Crystal  System  Method  Density of states at the Fermi level [states/eV per atom]  Mean Fermi velocity [10⁵ m/s]
δ-vanadium mononitride  at the lattice parameters of VC  RPBE  0.986  4.031